DFT results

Within r²SCAN+rVV10, structurally rearranged fluorine-bearing amorphous SiO2 that has adsorbed 1.4 HF molecules per square nanometer (A = 1.45 nm² per surface cell) (remark: a rebuilt layer, which a real surface needn't reach; one patch of a glass that a learned potential made) is found to have a q_H from Bader charge analysis, averaged over added H with 1 O in the first coordination shell of 0.63 e and a mean H-O bond length for added hydrogen bonded to 1 O of 0.962 Å.

the Al(111) surface carrying 14.5 adsorbed oxygen atoms per nm², with no termination before adsorption (A = 0.83 nm² per surface cell) was studied in r²SCAN+rVV10, where its mean q_Bader of added O (fcc hollow, bonded to 3 Al) equals -1.78 e and its mean bond length d_O–Al of an fcc-site O adatom bonded to 3 Al equals 1.780 Å.

AlN(10-10) (initially clean) + 3.2 HCl(ads) per nm² (A = 0.93 nm² per surface cell) was studied in r²SCAN+rVV10, where its q_Cl from Bader charge analysis, averaged over added Cl with 1 Al in the first coordination shell equals -0.84 e and its mean Cl-Al bond length for added chlorine bonded to 1 Al equals 2.142 Å.

Within r²SCAN+rVV10, anatase TiO2(101) after O-to-Br exchange of 0.9 O atoms/nm² (2 Br per O removed), starting from the clean surface (A = 1.16 nm² per surface cell) is found to have a q_Br from Bader charge analysis, averaged over added Br with 2 Ti in the first coordination shell of -0.53 e and a mean Br-Ti bond length for added bromine bonded to 2 Ti of 2.627 Å.

Within r²SCAN+rVV10, initially bare Ir(111), after adsorbing 7.9 S per nm² (0.76 nm² cell) is found to have a mean q_Bader of added S (fcc hollow, bonded to 3 Ir) of -0.24 e and a mean bond length d_S–Ir of an fcc-site S adatom bonded to 3 Ir of 2.291 Å.

the reconstructed clean β-Ga2O3(010) surface after replacement of 0.7 O atoms per nm² with 2 Br each (A = 1.37 nm² per surface cell) was studied in r²SCAN+rVV10 (remark: a rebuilt layer, which a real surface needn't reach), where its q_Br from Bader charge analysis, averaged over added Br with 2 Ga in the first coordination shell equals -0.49 e and its mean Br-Ga bond length for added bromine bonded to 2 Ga equals 2.509 Å.

HF-treated ZnO(10-10) (wurtzite, bare before treatment, 8.9 molecules adsorbed per nm²) (A = 1.34 nm² per surface cell) was studied in r²SCAN+rVV10 (remark: a rebuilt layer, which a real surface needn't reach), where its q_H from Bader charge analysis, averaged over added H with 1 O in the first coordination shell equals 0.64 e and its mean H-O bond length for added hydrogen bonded to 1 O equals 0.981 Å.

initially clean Ge(100)-p(2×2) with buckled dimers after adsorption of 4.7 HCl molecules per nm² (A = 1.28 nm² per surface cell) was studied in r²SCAN+rVV10 (remark: a rebuilt layer, which a real surface needn't reach), where its q_H from Bader charge analysis, averaged over added H with 1 Ge in the first coordination shell equals -0.28 e and its mean H-Ge bond length for added hydrogen bonded to 1 Ge equals 1.528 Å.

Within r²SCAN+rVV10, initially bare β-Si3N4(10-10), after adsorbing 4.5 Cl per nm² (1.32 nm² cell) (remark: a rebuilt layer, which a real surface needn't reach) is found to have a q_Cl from Bader charge analysis, averaged over added Cl with 1 Si in the first coordination shell of -0.77 e and a mean Cl-Si bond length for added chlorine bonded to 1 Si of 2.033 Å.

Within r²SCAN+rVV10, a rearranged form of bare C54-TiSi2(001), after adsorbing 5.1 H per nm² (A = 1.57 nm² per surface cell) is found to have a mean Bader charge (added H bonded to 1 Si and 1 Ti) of -0.67 e, a mean H-Si bond length (added H bonded to 1 Si and 1 Ti) of 1.616 Å and a mean H-Ti bond length (added H bonded to 1 Si and 1 Ti) of 1.942 Å.

Within r²SCAN+rVV10, hydroxylated m-HfO2(001) (7.6 bridging OH/nm²) after adsorption of 5.7 HCl/nm² (A = 1.05 nm² per surface cell) (remark: a rebuilt layer, which a real surface needn't reach) is found to have a mean Bader charge (added Cl held by hydrogen bonds alone) of -0.72 e.

Within r²SCAN+rVV10, (111)-oriented bixbyite-phase In2O3 with HBr adsorbed on its previously bare surface at an areal density of 0.6 nm⁻² (A = 1.78 nm² per surface cell) is found to have a q_Br from Bader charge analysis, averaged over added Br with 2 In in the first coordination shell of -0.63 e and a mean Br-In bond length for added bromine bonded to 2 In of 2.882 Å.

Within r²SCAN+rVV10, initially clean monoclinic ZrO2(-111) with 0.8 O per nm² each replaced by 2 Br (A = 1.33 nm² per surface cell) is found to have a q_Br from Bader charge analysis, averaged over added Br with 2 Zr in the first coordination shell of -0.67 e and a mean Br-Zr bond length for added bromine bonded to 2 Zr of 2.861 Å.

an initially bare amorphous InGaZnO4 slab with 7.7 O/nm² removed and 2 Cl added in place of each (A = 1.16 nm² per surface cell) was studied in r²SCAN+rVV10 (remark: a rebuilt layer, which a real surface needn't reach; one patch of a glass that a learned potential made), where its q_Cl from Bader charge analysis, averaged over added Cl with 1 Ga in the first coordination shell equals -0.56 e and its mean Cl-Ga bond length for added chlorine bonded to 1 Ga equals 2.116 Å.

Within r²SCAN+rVV10, 4H-SiC(0001), with one H on each top Si atom, after replacing 12.2 H per nm² by F (A = 0.98 nm² per surface cell) (remark: a rebuilt layer, which a real surface needn't reach; on the hexagonally stacked one of this polytype's two terraces) is found to have a q_F from Bader charge analysis, averaged over added F with 1 Si in the first coordination shell of -0.86 e and a mean F-Si bond length for added fluorine bonded to 1 Si of 1.581 Å.

Within r²SCAN+rVV10, F adsorbed on clean diamond C(100)-2×1 with unbuckled dimers, 23.7 atoms/nm² (A = 1.01 nm² per surface cell) (remark: a rebuilt layer, which a real surface needn't reach; r2SCAN+rVV10's magnetism here may be an artefact) is found to have a q_F from Bader charge analysis, averaged over added F with 1 C in the first coordination shell of -0.65 e and a mean F-C bond length for added fluorine bonded to 1 C of 1.346 Å.

the Mo(100) surface carrying 5.1 adsorbed nitrogen atoms per nm², with no termination before adsorption (A = 0.79 nm² per surface cell) was studied in r²SCAN+rVV10 (remark: r2SCAN+rVV10's magnetism here may be an artefact), where its q_N from Bader charge analysis, averaged over added N with 5 Mo in the first coordination shell equals -1.49 e and its mean N-Mo bond length for added nitrogen bonded to 5 Mo equals 2.226 Å.

Within r²SCAN+rVV10, a rearranged form of amorphous Al2O3 with OH, after adsorbing 5.4 HF per nm² (1.11 nm² cell) (remark: a rebuilt layer, which a real surface needn't reach; one patch of a glass that a learned potential made) is found to have a q_F from Bader charge analysis, averaged over added F with 1 Al in the first coordination shell of -0.87 e and a mean F-Al bond length for added fluorine bonded to 1 Al of 1.764 Å.

Within r²SCAN+rVV10, the W(110) surface carrying 3.5 adsorbed fluorine atoms per nm², with no termination before adsorption (A = 0.85 nm² per surface cell) is found to have a q_F from Bader charge analysis, averaged over added F with 2 W in the first coordination shell of -0.72 e and a mean F-W bond length for added fluorine bonded to 2 W of 2.116 Å.

Within r²SCAN+rVV10, O/NiAl(110) with 1.1 O atoms nm⁻² adsorbed on the originally clean surface (A = 0.92 nm² per surface cell) is found to have a mean Bader charge (added O bonded to 2 Al and 1 Ni) of -1.57 e, a mean O-Ni bond length (added O bonded to 2 Al and 1 Ni) of 1.963 Å and a mean O-Al bond length (added O bonded to 2 Al and 1 Ni) of 1.798 Å.

Si(100)-(2×1), with one Cl on each dimer atom, after replacing 1.7 Cl per nm² by F (1.18 nm² cell) was studied in r²SCAN+rVV10, where its q_F from Bader charge analysis, averaged over added F with 1 Si in the first coordination shell equals -0.87 e and its mean F-Si bond length for added fluorine bonded to 1 Si equals 1.602 Å.

initially bare Cu(110), after adsorbing 5.6 S per nm² (0.72 nm² cell) was studied in r²SCAN+rVV10, where its q_S from Bader charge analysis, averaged over added S with 5 Cu in the first coordination shell equals -0.72 e and its mean S-Cu bond length for added sulfur bonded to 5 Cu equals 2.381 Å.

Within r²SCAN+rVV10, the Ru(0001) surface carrying 1.3 adsorbed oxygen atoms per nm², with no termination before adsorption (A = 0.76 nm² per surface cell) is found to have a mean Bader charge (added O bonded to 3 Ru, in an hcp hollow) of -0.92 e and a mean O-Ru bond length (added O bonded to 3 Ru, in an hcp hollow) of 1.984 Å.

Within r²SCAN+rVV10, the Ag(111) surface carrying 4.6 adsorbed chlorine atoms per nm², with no termination before adsorption (A = 0.86 nm² per surface cell) is found to have a mean Bader charge (added Cl bonded to 3 Ag, in an hcp hollow) of -0.52 e and a mean Cl-Ag bond length (added Cl bonded to 3 Ag, in an hcp hollow) of 2.609 Å.

Within r²SCAN+rVV10, initially bare Si0.5Ge0.5(100), with buckled dimers (p(2×2)), after adsorbing 1.6 F per nm² (A = 1.23 nm² per surface cell) (remark: one random arrangement of the alloy) is found to have a q_F from Bader charge analysis, averaged over added F with 1 Si in the first coordination shell of -0.88 e and a mean F-Si bond length for added fluorine bonded to 1 Si of 1.610 Å.

Within r²SCAN+rVV10, O/RuAl(110) with 1.0 O atoms nm⁻² adsorbed on the originally clean surface (A = 1.00 nm² per surface cell) (remark: r2SCAN+rVV10's magnetism here may be an artefact) is found to have a mean Bader charge (added O bonded to 1 Al and 2 Ru) of -1.22 e, a mean O-Ru bond length (added O bonded to 1 Al and 2 Ru) of 2.010 Å and a mean O-Al bond length (added O bonded to 1 Al and 2 Ru) of 1.791 Å.

Within r²SCAN+rVV10, MgO(100) (initially clean) + 0.7 HF(ads) per nm² (A = 1.41 nm² per surface cell) is found to have a q_F from Bader charge analysis, averaged over added F with 1 Mg in the first coordination shell of -0.86 e and a mean F-Mg bond length for added fluorine bonded to 1 Mg of 1.939 Å.